DFT results

Calculations on amorphous Ni₅₀Zr₅₀ with one Zr atom replaced by Na (unweighted average over sites) with RPBE on r2SCAN geometries (remark: not checked against measurements; a learned potential made the glass; only 1 site gave a value; sites were chosen for an easy hop of the host's atom) yield a binding energy to a neighbouring Zr vacancy (positive if they attract) of 0.17 eV and a barrier to hop into a neighbouring Zr vacancy of 0.10 eV.
Calculations on Ge on Zr's site in amorphous ZrB2 (mean over sites) with DFT-r2SCAN (remark: not checked against measurements; a learned potential made the glass; some hops differ from the host atom's; sites were chosen for an easy hop of the host's atom) yield a binding energy to a neighbouring Zr vacancy (positive if they attract) of 0.15 eV.
Calculations on substitutional vanadium on an zirconium site in a-ZrB₂ (unweighted average over sites) with DFT-r2SCAN (remark: not checked against measurements; a learned potential made the glass; some hops differ from the host atom's; sites were chosen for an easy hop of the host's atom) yield a binding energy to a neighbouring Zr vacancy (positive if they attract) of -0.09 eV and an activation energy of the vacancy hop relative to Zr's own (barrier difference less binding) of 0.20 eV.
With RPBE on r2SCAN geometries, we obtain for amorphous ZrB₂ with one Zr atom replaced by P (unweighted average over sites) (remark: not checked against measurements; a learned potential made the glass; some hops differ from the host atom's; sites were chosen for an easy hop of the host's atom) a binding energy to a neighbouring Zr vacancy (positive if they attract) of 0.36 eV and an activation energy of the vacancy hop relative to Zr's own (barrier difference less binding) of -1.13 eV.